Relaxed structures from a DFT study of interstitial Si near the interface of SiO2 on Si3N4

They can include metastable forms and reference structures, such as a clean host or a free molecule. Learned potentials proposed many of the starting structures, and made any amorphous part.

A periodic cell (H11N81O75Si98, charge -1, net moment 1 μB), relaxed in r2SCAN:
265
Lattice="11.3 0 0 0 11.3 0 0.0291 0.0511 25.4063" pbc="T T T"
O 6.316 10.141 0.097
Si 6.88 8.615 0.204
N 1.819 6.478 0.323
Si 3.226 9.745 0.272
O 10.505 10.588 0.341
O 9.025 5.903 0.374
N 10.739 7.878 0.427
Si 9.679 2.265 0.68
O 4.99 5.943 0.796
N 4.204 8.381 0.783
O 11.128 2.967 0.929
N 1.693 9.283 0.862
Si 1.188 2.023 1.056
Si 6.133 4.834 1.086
N 3.798 11.162 1.051
Si 5.534 10.928 1.239
N 8.341 3.115 1.254
Si 3.502 3.844 1.315
Si 10.039 6.631 1.404
N 6.297 1.057 1.573
O 2.588 2.551 1.674
N 5.112 3.536 1.714
N 9.301 0.895 1.845
N 6.651 7.975 1.804
Si 10.648 11.138 1.895
Si 7.804 1.615 2.042
N 11.244 5.532 1.985
Si 1.565 6.156 1.951
N 0.702 0.899 2.221
N 2.748 4.982 2.325
Si 5.057 8.435 2.343
N 7.136 5.309 2.425
Si 1.343 9.214 2.567
Si 5.551 2.174 2.69
Si 8.074 3.916 2.763
N 5.236 10.078 2.761
Si 7.434 6.956 2.944
N 9.19 7.138 2.893
H 10.313 9.062 2.943
N 11.021 9.788 2.875
Si 3.787 11.042 2.853
N 1.524 7.567 3.062
N 7.107 2.568 3.369
Si 11.022 4.642 3.434
H 3.682 6.904 3.487
N 2.422 10.208 3.503
N 4.34 1.288 3.596
N 0.916 3.451 3.736
N 9.528 3.881 3.692
N 4.451 7.528 3.682
Si 0.744 1.72 3.833
Si 2.42 4.271 3.844
H 9.74 1.789 4.11
N 10.525 1.287 4.489
Si 9.714 6.756 4.535
N 11.214 6.027 4.62
N 6.89 7.433 4.576
N 2.458 5.7 4.717
Si 1.393 6.954 4.721
N 2.007 1.169 4.888
N 3.485 3.562 4.979
Si 3.569 1.895 5.071
H 7.481 2.472 5.11
N 8.492 5.593 5.106
Si 1.952 10.741 5.104
Si 5.303 7.274 5.153
Si 9.077 4.044 5.407
Si 10.388 0.325 5.842
N 0.426 10.439 5.761
N 8.121 2.719 5.875
Si 3.358 5.037 5.948
Si 7.854 6.888 5.923
N 9.356 7.801 5.879
N 4.907 5.736 5.996
N 1.915 7.729 6.212
N 3.123 10.18 6.245
H 5.631 10.739 6.17
H 10.96 4.951 6.286
N 9.042 10.676 6.311
N 4.245 1.554 6.621
N 10.257 4.28 6.573
N 5.139 8.336 6.555
Si 3.42 8.56 6.804
Si 4.412 11.148 6.861
Si 9.427 9.092 6.964
N 10.832 0.885 7.369
Si 7.497 2.516 7.447
N 2.349 5.214 7.374
Si 5.841 5.31 7.393
N 7.064 6.583 7.387
N 6.094 3.585 7.506
Si 0.471 10.705 7.481
N 6.885 0.866 7.803
Si 1.881 6.845 7.765
N 7.801 9.176 7.786
Si 8.09 10.918 7.758
Si 6.412 8.168 7.864
Si 4.732 2.585 7.996
N 10.888 9.347 8.07
N 0.657 3.198 8.206
Si 10.312 3.82 8.18
N 3.236 7.731 8.328
N 1.663 0.276 8.395
N 8.908 2.814 8.429
Si 0.522 1.564 8.544
Si 2.026 4.07 8.605
N 4.364 10.84 8.568
N 4.959 5.553 8.825
N 3.316 3.043 8.868
N 0.671 7.059 9.005
Si 5.77 0.401 9.145
N 8.933 11.26 9.217
Si 4.364 7.03 9.446
N 10.294 4.899 9.51
N 5.702 8.139 9.464
Si 0.401 8.719 9.46
Si 2.821 10.93 9.486
Si 9.286 1.623 9.598
N 5.309 1.95 9.553
H 5.344 4.992 9.578
H 9.377 5.123 9.875
N 10.937 1.638 10.045
N 1.759 4.869 10.104
N 1.892 9.577 10.054
Si 0.303 5.789 10.169
N 6.501 10.673 10.257
Si 3.84 2.313 10.379
Si 8.057 11.243 10.686
N 3.147 0.759 10.783
Si 5.943 9.154 10.831
N 8.209 1.688 10.915
H 8.945 7.268 10.883
N 3.897 6.498 11.024
N 11.064 8.855 11.068
Si 2.966 5.015 11.301
Si 0.33 2.248 11.504
N 3.772 3.501 11.645
Si 1.349 9.307 11.684
N 11.195 6.303 11.783
Si 10.053 7.646 11.776
O 7.155 8.836 11.902
N 4.545 9.132 11.873
Si 3.799 7.632 12.326
N 8.704 10.953 12.273
Si 2.845 0.46 12.497
Si 8.803 1.423 12.478
N 2.095 7.966 12.524
N 10.305 2.214 12.659
O 2.212 5.337 12.71
N 1.499 10.667 12.709
Si 1.169 6.553 12.928
O 5.574 4.718 13.018
Si 7.501 10.014 13.025
N 6.135 11.111 13.03
Si 4.605 10.341 13.199
Si 4.427 3.568 13.296
N 9.565 8.138 13.332
O 7.817 1.846 13.703
O 5.189 2.216 13.714
N 4.598 7.059 13.782
H 10.287 8.725 13.753
O 7.378 6.747 13.871
Si 6.373 1.185 14.015
Si 5.937 5.977 13.965
Si 10.972 2.037 14.214
O 1.086 2.805 14.258
O 10.983 0.41 14.375
Si 0.953 10.715 14.357
O 3.409 3.88 14.547
O 0.72 6.671 14.492
Si 8.358 7.9 14.515
N 7.542 9.426 14.652
O 0.471 9.213 14.751
N 4.779 9.632 14.816
Si 4.325 8.026 15.193
O 10.105 2.6 15.438
Si 2.127 3.299 15.422
O 6.094 5.247 15.402
O 2.063 11.237 15.362
O 6.344 0.528 15.509
Si 1.169 7.916 15.458
O 2.77 7.965 15.547
Si 6.24 10.182 15.597
O 9.058 7.619 15.949
O 2.548 2.048 16.297
O 1.298 4.388 16.394
O 5.247 7.419 16.415
Si 6.065 6.046 16.797
Si 10.313 1.942 16.915
Si 1.808 0.608 16.959
O 0.167 0.843 16.963
O 10.156 5.519 16.97
O 0.719 7.896 17.004
O 6.18 9.872 17.197
O 8.849 1.379 17.263
Si 9.103 6.701 17.291
O 7.534 6.268 17.448
Si 0.081 4.577 17.491
O 1.934 10.281 17.56
O 5.278 5.068 17.775
O 10.716 3.159 17.893
Si 1.164 9.024 18.14
O 4.634 2.67 18.355
O 7.213 3.174 18.432
O 2.226 1.26 18.484
Si 7.946 1.722 18.538
Si 5.84 10.673 18.575
O 6.841 0.603 18.712
Si 5.73 3.805 18.677
O 9.534 7.409 18.701
O 11.039 9.541 18.739
O 4.386 11.328 18.661
O 0.541 5.187 18.922
Si 3.717 1.475 18.987
O 2.018 8.18 19.259
Si 9.91 8.744 19.556
O 8.936 1.551 19.798
O 8.533 9.552 19.774
O 6.009 9.749 19.909
O 5.768 4.491 20.148
O 3.849 6.446 20.246
Si 0.692 4.902 20.506
Si 2.503 7.325 20.539
O 3.751 1.921 20.558
O 1.757 3.691 20.662
Si 7.332 9.778 20.844
Si 4.853 5.457 21.07
O 1.34 6.297 21.069
O 10.53 8.657 21.077
Si 8.906 0.939 21.283
O 10.604 4.463 21.3
Si 3.062 3.094 21.41
O 7.619 11.244 21.533
O 10.202 11.31 21.576
O 2.904 8.365 21.738
O 3.969 4.365 21.887
O 5.808 6.356 22.012
O 7.23 8.612 21.971
Si 10.818 9.91 22.096
O 8.923 2.317 22.151
O 1.11 10.202 22.285
Si 10.015 3.48 22.488
O 2.622 2.368 22.768
Si 6.8 7.313 22.853
Si 2.186 9.176 22.922
O 11.27 2.627 23.025
O 8.116 6.456 23.282
O 10.149 9.472 23.5
Si 1.41 2.887 23.663
O 9.339 4.285 23.733
O 1.459 4.57 23.741
O 1.269 8.141 23.78
O 3.683 6.52 23.977
O 3.207 9.828 24.026
Si 8.351 5.346 24.45
N 6.114 7.757 24.367
Si 2.54 5.483 24.554
H 9.594 1.785 24.734
O 1.534 1.85 24.91
O 6.923 4.783 25.028
Si 4.698 7.163 25.109
Si 9.973 9.273 25.082
O 3.375 4.233 25.171
O 8.455 8.873 25.332
Si 1.091 7.997 25.37

A periodic cell (H11N81O75Si98), relaxed in r2SCAN:
265
Lattice="11.3 0 0 0 11.3 0 0.0291 0.0511 25.4063" pbc="T T T"
O 6.323 10.142 0.097
Si 6.884 8.616 0.204
N 1.826 6.481 0.321
Si 3.229 9.749 0.27
O 10.509 10.59 0.339
O 9.027 5.903 0.377
N 10.744 7.88 0.428
Si 9.684 2.268 0.681
O 4.993 5.946 0.798
N 4.207 8.384 0.783
O 11.131 2.97 0.937
N 1.697 9.285 0.861
Si 1.192 2.028 1.058
Si 6.136 4.835 1.084
N 3.804 11.165 1.05
Si 5.54 10.929 1.237
N 8.343 3.112 1.254
Si 3.506 3.847 1.316
Si 10.044 6.632 1.4
N 6.303 1.057 1.576
O 2.59 2.556 1.681
N 5.116 3.537 1.716
N 6.655 7.976 1.807
N 9.309 0.896 1.852
Si 1.573 6.158 1.947
Si 10.653 11.138 1.891
Si 7.81 1.613 2.043
N 11.252 5.535 1.984
N 0.707 0.902 2.225
N 2.757 4.988 2.331
Si 5.059 8.438 2.342
N 7.138 5.307 2.426
Si 1.345 9.214 2.562
Si 5.558 2.176 2.689
Si 8.076 3.914 2.759
N 5.24 10.079 2.762
Si 3.792 11.043 2.846
Si 7.437 6.954 2.939
N 9.192 7.131 2.896
H 10.317 9.062 2.935
N 11.024 9.789 2.875
N 1.53 7.569 3.063
N 7.114 2.567 3.376
Si 11.029 4.641 3.425
H 3.688 6.905 3.487
N 2.425 10.211 3.496
N 4.345 1.289 3.596
N 0.924 3.454 3.741
N 9.534 3.881 3.685
N 4.455 7.53 3.688
Si 0.752 1.723 3.83
Si 2.427 4.274 3.846
H 9.741 1.755 4.087
N 10.535 1.297 4.501
Si 9.715 6.745 4.532
N 11.218 6.025 4.621
N 6.898 7.419 4.581
N 2.463 5.7 4.729
Si 1.395 6.953 4.714
N 2.012 1.17 4.896
N 3.49 3.561 4.987
Si 3.577 1.895 5.064
H 7.492 2.461 5.12
N 8.502 5.577 5.128
Si 1.962 10.742 5.09
Si 5.311 7.269 5.151
Si 9.095 4.027 5.396
N 0.434 10.429 5.746
Si 10.399 0.32 5.837
N 8.143 2.704 5.882
Si 7.857 6.875 5.927
N 9.354 7.793 5.877
Si 3.367 5.034 5.95
N 4.915 5.733 6.012
N 1.915 7.73 6.211
N 3.144 10.176 6.225
H 5.666 10.736 6.156
H 10.986 4.93 6.255
N 9.055 10.671 6.318
N 10.295 4.247 6.549
N 4.271 1.549 6.616
N 5.147 8.333 6.561
Si 3.426 8.557 6.788
Si 4.439 11.137 6.835
Si 9.42 9.078 6.953
N 10.844 0.859 7.384
N 2.357 5.214 7.387
Si 5.856 5.314 7.404
N 7.072 6.59 7.404
Si 7.534 2.51 7.457
N 6.131 3.588 7.526
Si 0.476 10.666 7.457
N 6.919 0.863 7.816
Si 1.885 6.844 7.756
N 7.808 9.18 7.803
Si 8.12 10.915 7.769
Si 6.413 8.175 7.871
Si 4.761 2.585 7.977
N 10.887 9.318 8.054
N 0.683 3.168 8.206
Si 10.345 3.804 8.154
N 1.7 0.228 8.335
N 3.233 7.74 8.323
N 8.966 2.781 8.433
Si 0.589 1.53 8.505
Si 2.04 4.063 8.604
N 4.394 10.824 8.55
N 4.97 5.562 8.839
N 3.346 3.056 8.854
N 0.688 7.031 9.016
Si 5.791 0.399 9.127
N 8.974 11.253 9.237
Si 4.357 7.039 9.439
Si 0.384 8.687 9.439
Si 2.84 10.883 9.428
N 5.329 1.943 9.546
N 10.303 4.877 9.489
N 5.681 8.165 9.478
Si 9.367 1.606 9.607
H 5.378 5.026 9.599
H 9.376 5.1 9.827
N 1.868 9.57 10.045
N 11.064 1.577 10.074
N 1.736 4.802 10.136
Si 0.295 5.762 10.172
Si 3.868 2.32 10.348
N 6.512 10.694 10.265
N 3.116 0.762 10.695
Si 8.072 11.253 10.689
Si 5.893 9.199 10.833
N 8.291 1.696 10.924
H 8.901 7.233 10.902
N 3.871 6.52 11.021
N 11.032 8.817 11.042
Si 2.964 5.015 11.303
Si 0.387 1.889 11.617
N 3.75 3.473 11.654
Si 1.31 9.247 11.658
N 11.174 6.275 11.789
Si 10.023 7.616 11.776
O 7.062 8.843 11.935
N 4.453 9.229 11.877
Si 2.602 0.501 12.322
Si 3.766 7.666 12.32
N 8.664 10.944 12.294
Si 8.818 1.404 12.498
N 2.058 7.941 12.523
N 10.372 2.127 12.694
O 2.204 5.317 12.713
N 1.45 10.591 12.71
Si 1.145 6.522 12.937
O 5.539 4.763 12.987
Si 7.434 10.027 13.034
N 6.085 11.168 13.025
Si 4.553 10.423 13.215
Si 4.426 3.598 13.304
N 9.544 8.145 13.323
O 7.832 1.865 13.703
O 5.198 2.26 13.734
H 10.271 8.729 13.737
N 4.6 7.115 13.754
Si 5.922 6.011 13.948
O 7.372 6.76 13.87
Si 6.376 1.225 14.028
Si 10.993 1.978 14.283
O 1.12 2.726 14.281
O 10.966 0.348 14.408
Si 0.941 10.659 14.394
O 3.395 3.884 14.548
O 0.713 6.632 14.504
Si 8.342 7.918 14.518
N 7.492 9.436 14.653
O 0.462 9.166 14.774
N 4.728 9.69 14.808
Si 4.313 8.058 15.179
O 2.06 11.237 15.347
O 6.048 5.262 15.375
O 6.348 0.553 15.511
O 10.103 2.59 15.45
Si 2.143 3.28 15.452
Si 1.162 7.871 15.48
O 2.764 7.953 15.532
Si 6.211 10.211 15.61
O 9.059 7.645 15.943
O 2.594 2.024 16.304
O 1.287 4.356 16.4
O 5.256 7.45 16.381
Si 6.053 6.06 16.776
Si 10.303 1.948 16.945
Si 1.816 0.605 16.975
O 0.179 0.87 16.952
O 10.161 5.534 16.956
O 0.733 7.867 17.026
O 6.139 9.889 17.198
O 8.842 1.378 17.272
Si 9.101 6.712 17.281
O 7.531 6.271 17.405
Si 0.072 4.585 17.504
O 1.924 10.276 17.543
O 5.268 5.085 17.758
O 10.692 3.175 17.908
Si 1.163 9.02 18.151
O 4.613 2.689 18.349
O 7.196 3.181 18.412
O 2.212 1.263 18.495
Si 7.929 1.732 18.544
Si 5.82 10.684 18.591
O 4.368 0.042 18.665
O 6.825 0.611 18.704
Si 5.715 3.82 18.668
O 9.52 7.416 18.692
O 11.03 9.539 18.723
O 0.541 5.196 18.925
Si 3.707 1.491 18.996
O 2.024 8.196 19.269
Si 9.899 8.751 19.553
O 8.919 1.564 19.801
O 8.521 9.558 19.765
O 6 9.756 19.915
O 5.763 4.507 20.135
O 3.849 6.455 20.247
Si 0.695 4.911 20.515
Si 2.507 7.334 20.549
O 3.754 1.933 20.562
O 1.765 3.704 20.661
Si 7.328 9.784 20.848
Si 4.855 5.468 21.071
O 1.339 6.309 21.07
O 10.525 8.665 21.068
Si 8.901 0.946 21.287
O 10.607 4.468 21.301
Si 3.066 3.106 21.418
O 7.614 11.251 21.531
O 10.197 11.314 21.567
O 2.911 8.374 21.743
O 3.977 4.374 21.89
O 5.815 6.364 22.008
O 7.234 8.617 21.97
Si 10.816 9.916 22.093
O 8.925 2.323 22.155
O 1.107 10.206 22.279
Si 10.019 3.484 22.492
O 2.625 2.375 22.77
Si 6.806 7.317 22.854
Si 2.186 9.186 22.924
O 11.274 2.629 23.024
O 8.122 6.46 23.283
O 10.147 9.475 23.496
Si 1.412 2.891 23.665
O 9.345 4.288 23.738
O 1.462 4.574 23.74
O 1.27 8.148 23.779
O 3.688 6.521 23.976
O 3.207 9.837 24.026
Si 8.355 5.349 24.45
N 6.119 7.759 24.369
Si 2.545 5.485 24.552
H 9.604 1.783 24.736
O 1.537 1.854 24.913
O 6.927 4.785 25.028
Si 4.702 7.165 25.108
Si 9.976 9.274 25.079
O 3.376 4.235 25.174
O 8.46 8.871 25.336
Si 1.095 8 25.368

A periodic cell (H11N81O75Si98, charge +2), relaxed in HSE06:
265
Lattice="11.3 0 0 0 11.3 0 0.0291 0.0511 25.4063" pbc="T T T"
O 6.293 10.151 0.116
Si 6.853 8.63 0.228
N 1.792 6.496 0.338
Si 3.202 9.752 0.293
O 10.478 10.593 0.343
O 9.002 5.905 0.369
N 10.713 7.886 0.44
Si 9.65 2.27 0.701
O 4.971 5.94 0.795
N 4.181 8.39 0.797
N 1.669 9.288 0.879
O 11.089 2.978 0.974
Si 1.154 2.045 1.075
Si 6.112 4.825 1.077
N 3.772 11.166 1.071
N 8.3 3.107 1.266
Si 3.477 3.855 1.318
Si 5.507 10.927 1.256
Si 10.01 6.629 1.4
N 6.27 1.052 1.594
O 2.556 2.569 1.69
N 5.085 3.534 1.714
N 6.617 7.978 1.821
N 9.278 0.901 1.859
Si 10.622 11.14 1.891
N 11.215 5.535 1.994
Si 1.532 6.16 1.958
Si 7.776 1.611 2.053
N 0.678 0.9 2.229
N 2.721 4.992 2.333
N 7.106 5.301 2.422
Si 5.026 8.441 2.354
Si 1.305 9.213 2.572
Si 5.522 2.174 2.691
Si 8.035 3.91 2.767
N 5.203 10.078 2.78
Si 7.397 6.942 2.934
N 9.151 7.118 2.894
H 10.281 9.069 2.939
N 10.988 9.794 2.881
Si 3.756 11.038 2.854
N 1.482 7.565 3.079
N 7.077 2.563 3.388
Si 10.991 4.628 3.426
H 3.638 6.907 3.475
N 2.389 10.204 3.509
N 4.307 1.282 3.599
N 0.885 3.44 3.742
N 9.498 3.867 3.696
N 4.404 7.527 3.689
Si 0.716 1.712 3.826
Si 2.385 4.256 3.832
H 9.713 1.767 4.069
N 10.494 1.3 4.497
Si 9.66 6.714 4.516
N 11.167 6.001 4.634
N 6.845 7.4 4.575
N 2.411 5.674 4.732
Si 1.343 6.927 4.709
N 1.969 1.159 4.906
Si 3.535 1.879 5.05
N 3.454 3.543 4.972
H 7.476 2.434 5.101
N 8.443 5.551 5.114
Si 5.261 7.248 5.139
Si 1.914 10.734 5.089
Si 9.051 4.012 5.398
N 0.377 10.43 5.737
Si 10.335 0.307 5.809
N 8.107 2.678 5.881
Si 3.334 5 5.929
Si 7.799 6.85 5.909
N 9.287 7.766 5.853
N 4.87 5.716 6.006
H 5.617 10.709 6.114
N 1.872 7.689 6.217
H 10.894 4.955 6.29
N 3.071 10.148 6.251
N 8.991 10.657 6.298
N 4.218 1.52 6.615
N 10.209 4.271 6.594
N 5.09 8.316 6.554
Si 3.371 8.52 6.784
Si 4.394 11.107 6.801
Si 9.337 9.057 6.903
N 10.752 0.833 7.383
Si 7.472 2.489 7.437
N 2.341 5.149 7.38
Si 5.812 5.291 7.383
N 7.018 6.572 7.393
Si 0.393 10.643 7.438
N 6.074 3.558 7.513
Si 1.866 6.77 7.724
Si 8.058 10.888 7.743
N 6.86 0.835 7.807
Si 6.349 8.151 7.844
N 7.74 9.165 7.778
Si 4.715 2.551 7.959
N 10.797 9.278 7.993
N 0.611 3.162 8.231
Si 10.266 3.799 8.183
N 1.614 0.217 8.327
N 3.2 7.667 8.312
Si 0.517 1.521 8.456
N 8.88 2.771 8.457
N 4.353 10.792 8.526
Si 1.998 4.028 8.606
N 4.949 5.512 8.838
N 3.299 3.012 8.862
N 0.634 6.927 8.955
Si 5.744 0.367 9.11
N 8.886 11.23 9.242
Si 0.296 8.575 9.306
Si 2.791 10.815 9.328
Si 4.325 6.981 9.418
N 5.293 1.911 9.543
N 5.62 8.139 9.47
Si 9.266 1.579 9.597
N 10.243 4.82 9.563
H 5.396 4.997 9.587
H 9.326 5.042 9.921
N 1.812 9.472 9.89
N 10.973 1.558 10.043
N 1.702 4.755 10.159
Si 0.261 5.708 10.18
Si 3.844 2.295 10.333
N 6.436 10.671 10.287
N 3.104 0.697 10.65
Si 8.005 11.204 10.698
Si 5.825 9.162 10.819
N 10.968 8.667 10.913
N 8.285 1.635 10.993
N 3.863 6.446 11.015
H 8.829 7.075 10.978
Si 2.932 4.97 11.316
Si 1.252 9.101 11.461
Si 0.194 1.698 11.585
N 3.67 3.396 11.688
N 11.161 6.217 11.83
Si 9.986 7.532 11.763
O 6.969 8.773 11.935
N 4.385 9.173 11.907
Si 2.16 0.555 11.992
Si 3.761 7.577 12.308
N 1.098 10.554 12.342
N 8.555 10.85 12.318
N 2.047 7.918 12.448
Si 8.741 1.276 12.569
N 10.372 1.808 12.821
O 2.221 5.317 12.754
Si 1.144 6.521 12.94
O 5.522 4.662 12.992
Si 7.316 9.941 13.041
N 5.949 11.066 13.066
Si 4.4 3.515 13.315
N 9.532 8.18 13.294
Si 4.517 10.209 13.309
H 10.066 9.014 13.502
O 3.064 11.299 13.47
O 5.137 2.152 13.696
N 4.648 7.025 13.73
O 7.756 1.739 13.762
O 7.423 6.694 13.844
Si 5.982 5.912 13.924
Si 1.476 10.609 13.999
Si 6.286 1.121 14.061
O 1.093 2.909 14.217
Si 11.177 1.873 14.324
O 0.791 6.779 14.517
Si 8.336 7.899 14.507
O 0.54 0.408 14.646
O 3.43 3.722 14.643
N 7.413 9.377 14.666
O 1.533 9.301 14.818
N 4.646 9.537 14.892
Si 4.44 7.856 15.224
O 6.154 5.145 15.34
O 10.136 2.275 15.427
O 6.223 0.46 15.537
Si 2.119 3.194 15.475
Si 1.486 7.835 15.544
Si 6.133 10.121 15.682
O 3.013 7.448 15.834
O 9.057 7.686 15.93
O 2.288 1.731 16.22
O 5.593 7.402 16.285
O 1.358 4.228 16.494
Si 6.252 5.959 16.733
O 10.382 5.694 16.872
O 0.785 8.108 16.947
Si 10.137 1.968 17.018
O 8.646 1.477 17.249
O 11.295 0.911 17.348
Si 9.216 6.751 17.253
O 5.986 9.895 17.278
Si 1.599 0.822 17.446
O 7.727 6.101 17.364
Si 0.097 4.607 17.511
O 1.875 10.504 17.491
O 5.354 5.121 17.731
O 10.491 3.309 17.801
Si 1.151 9.177 18.147
O 4.564 2.775 18.357
Si 7.829 1.755 18.608
O 7.145 3.218 18.561
O 9.581 7.493 18.65
O 6.705 0.654 18.724
Si 5.682 3.895 18.727
O 11.018 9.644 18.722
Si 5.712 10.719 18.67
O 4.265 0.126 18.792
O 2.182 1.548 18.756
O 0.57 5.139 18.935
Si 3.751 1.623 19.16
O 2.049 8.369 19.229
Si 9.89 8.823 19.557
O 8.909 1.506 19.762
O 8.478 9.565 19.763
O 5.952 9.801 19.977
O 5.659 4.602 20.162
O 3.8 6.554 20.241
Si 0.709 4.969 20.546
Si 2.474 7.455 20.527
O 3.883 2.101 20.685
O 1.819 3.809 20.73
Si 7.309 9.821 20.879
O 1.283 6.433 20.984
Si 4.803 5.598 21.105
O 10.528 8.734 21.053
Si 8.894 0.975 21.291
O 10.621 4.523 21.303
Si 3.102 3.237 21.533
O 7.599 11.297 21.526
O 10.177 0.045 21.59
O 2.859 8.466 21.734
O 3.966 4.528 21.991
O 5.789 6.498 21.98
O 7.247 8.679 22.013
O 8.926 2.385 22.084
Si 10.791 9.951 22.131
O 1.072 10.257 22.327
Si 10.014 3.531 22.483
O 2.628 2.446 22.828
Si 6.796 7.374 22.881
O 11.264 2.67 23.008
Si 2.152 9.232 22.96
O 8.084 6.475 23.282
O 10.106 9.476 23.506
Si 1.38 2.937 23.694
O 9.316 4.316 23.715
O 1.427 4.617 23.752
O 1.246 8.174 23.794
O 3.656 6.552 23.998
O 3.181 9.863 24.052
Si 8.323 5.361 24.445
N 6.096 7.778 24.389
Si 2.519 5.512 24.572
H 9.587 1.806 24.746
O 1.481 1.889 24.926
O 6.905 4.783 25.023
Si 4.682 7.174 25.127
Si 9.941 9.278 25.094
O 3.333 4.247 25.179
Si 1.064 8.012 25.383
O 8.428 8.88 25.359
